compound & case & method & remark & BE(O 1s) relative to E_vac of the surface prior to adsorption (single-line experimental calibration) [eV] & E_B(O 1s) − E_B(substrate O 1s) [eV] \\
\hline
hydroxylated anatase TiO2(001), with 4.7 terminal OH per nm² & surface O atom (bonded to H and 2 Ti; 1.2 Å below the adsorbate-free surface's top heavy atom) beside intact adsorbed MoF6, coverage 0.78 per nm² & HSE06 ΔSCF on r²SCAN+rVV10 geometries & its lab check passed, but had no case like this; the real surface's full reconstruction is left out; at best metastable, as a reacted form is lower & 537.29 & 1.53 \\
clean wurtzite ZnO(10-10) & surface O atom (bonded to 3 Zn, and to B of the adsorbate; 0.1 Å above the adsorbate-free surface's top heavy atom) beside reacted BCl3 (split into BCl2 (on O and Zn) and Cl (on Zn)), adsorption density 0.75 nm⁻² & PBEsol ΔSCF on r²SCAN+rVV10 geometries & its lab check passed, but had no case like this; other products may be lower & 537.49 & 1.87 \\
surface-hydroxylated m-HfO2(001) (7.6 OH_br/nm²) & surface O atom (bonded to 2 Hf, and to Si of the adsorbate; 0.1 Å below the adsorbate-free surface's top heavy atom) beside intact adsorbed SiCl4, adsorption density 0.95 nm⁻² & PBEsol ΔSCF on r²SCAN+rVV10 geometries & its lab check passed, but had no case like this & 536.56 & 1.16 \\
amorphous SiO2 with 4.1 OH per nm² & surface O atom (bonded to Si, and to Si of the adsorbate; 0.3 Å below the adsorbate-free surface's top heavy atom; one of 2 alike) beside the adsorbed product of the step O-H* + O-SiI3* → (O)2SiI2* + HI (earlier: SiI4 binds at O-H and loses I as HI), coverage 0.69 per nm² & HSE06 ΔSCF on r²SCAN+rVV10 geometries & its lab check passed, but had no case like this; one small patch, and a learned potential made the glass; the surface is metastable, as it has a lower form; the product may have lower forms & 538.25 & 0.08 \\